Computed values

With r²SCAN+rVV10, we obtain for a random alloy of Cu₂Cd₀.₂Zn₀.₈GeTe₄ (space group I-42m, No. 121) a ΔE_mix of 0.6 meV atom⁻¹, an Ω (regular solution model) of 0.030 eV per shared site, a volumetric mass density of 6.02 g/cm3 and a relative excess volume V^E/V_Vegard of 0.0 %.